{"compound": "Zr2Sn3S7Se3", "space_group": "Cm", "system": "sheet, 2 layers", "method": "HISS", "calculated bandgap [eV]": 1.9}